compound & symmetry & case & theory & spin polarisation in the vicinity of the Fermi level [%] & largest local spin magnetic moment μ_spin [μB] \\
\hline
gadolinium ditelluride(100) slab & P4/nmm & 6.6 Å film & HSE06 & -9.80 & 7.117 \\